Computed values

* TiTa2NbMo4 (R-3m), neutral Nb vacancy, 32-atom cell, from the pure elements: HSE06 hybrid DFT (remark: doubtful: it includes the strain energy of another functional's geometry) E_f 4.55 eV
* tetragonal SrAu₂Ag₂ (No. 139), substitutional Pb impurity at the Ag site, 1 of 10 replaced: TM electronic density of states near the Fermi level (within about 0.4 eV) 0.380 states/eV per atom
* orthorhombic Ti₅VRh₆ (No. 71): r2SCAN meta-GGA electronic density of states near the Fermi level (within about 0.4 eV) 0.701 states/eV per atom
* La2OSeF2 (R-3m), As substituting for Se, 1 in 6: DFT (PBEsol) net spin magnetic moment per cell 1 Bohr magnetons, highest spin magnetic moment among all atomic sites 0.536 Bohr magnetons
* tetragonal Mg₄La₅Al (No. 123): HSE06 hybrid DFT (remark: doubtful: it includes the strain energy of another functional's geometry) E_form -0.22 eV per atom
* ScGaAl (P-6m2), Cd substituting for Ga, 1 in 12: PET-OMAD-S (machine-learned potential) substitution energy 0.65 eV
* NiSn4 (P4/nbm): DFT (PBEsol) unit-cell parameter a 6.256 Å, c-axis lattice parameter 5.684 Å, mass density 7.966 g/cm³, mean distance to the closest neighbouring atom 2.703 Å, minimum distance between any two atoms 2.703 Å
* Ba2PbPdO4 (I4/mmm): r2SCAN meta-GGA volume 17.5 Å³ per atom
* monoclinic SrAg₄Ge₂ (No. 10), neutral O interstitial defect, 28-atom simulation cell: DFT (PBEsol) electronic density of states near the Fermi level (within about 0.4 eV) 0.332 states/eV per atom
* trigonal La₆Sb₂AsBr₆ (No. 162): optB88-vdW electronic density of states near the Fermi level (within about 0.4 eV) 0.412 states/eV per atom
* monoclinic In₅GaPSb₅ (No. 8), substitutional Ge impurity at the In site (site 1 of 5), 1 of 15 replaced: N12 (remark: doubtful) substitution energy 0.55 eV
* monoclinic Ir₂Co (No. 12), substitutional Mn impurity at the Co site, doped with 8.33% manganese: DFT (PBEsol) unit-cell parameter a 9.623 Å, length of lattice vector b 2.680 Å, c-axis lattice parameter 6.229 Å, mean dopant-site bond length (CN = 12) 2.621 Å, volumetric strain based on volume per atom 0.041 %
* monoclinic Y₃Pd₈Cu (No. 8), neutral C interstitial defect, 36-atom supercell, elemental reference states: DFT (PBEsol) E_f 1.16 eV
* hP12-WB₂ (No. 194): DFT (PBEsol) electronic density of states near the Fermi level (within about 0.4 eV) 0.262 states/eV per atom
* tetragonal Pd₄CuIn₃ (No. 123): r2SCAN meta-GGA electronic density of states near the Fermi level (within about 0.4 eV) 0.325 states/eV per atom
* trigonal Ni₂Zn₂Ge (No. 164), (101̄0)-oriented surface, film 3.4 angstroms in thickness: BEEF-vdW electronic density of states near the Fermi level (within about 0.2 eV) 0.544 states/eV per atom
* NbCoB2 (Pnma): r2SCAN meta-GGA electronic density of states near the Fermi level (within about 0.4 eV) 0.499 states/eV per atom
* monoclinic Ta₂CrSe₆ (No. 12), ultrathin sheet, 1L nanosheet: r²SCAN+rVV10 net spin moment 0.28 Bohr magnetons per atom
* Ba2Mg4In3Ga (C222), Au substituting for In (4-fold site), 1 in 9: HSE06 hybrid DFT substitution energy -0.72 eV
* L21 TiPd₂In, (110)-oriented surface, film 11.2 angstroms in thickness: r2SCAN meta-GGA mean distance to the closest neighbouring atom 2.683 Å, vertical distance between the film's topmost and bottommost nuclei 9.386 Å, minimum distance between any two atoms 2.631 Å
* SrHgSn (P63mc), (11-20) surface, 4.9 Å film: DFT (PBEsol) mean distance to the closest neighbouring atom 2.945 Å, vertical distance between the film's topmost and bottommost nuclei 2.525 Å, minimum distance between any two atoms 2.885 Å
* Ga3Al2NP4, (010) film, about 8 Å thick (on the ordered crystal's own axes), with As for the outermost P: DFT-LDA ionization potential 5.47 eV
* L21 NbRu₂Al, substitutional Cu impurity at the Al site, 1 of 8 replaced: HSE06 hybrid DFT electronic density of states near the Fermi level (within about 0.4 eV) 0.281 states/eV per atom
* rhombohedral MgSc₄AgZn₂ (No. 166), (112̄0)-oriented surface, film 4.8 angstroms in thickness: MACE-MPA-0 (machine-learned potential) surface energy 1.08 J/m²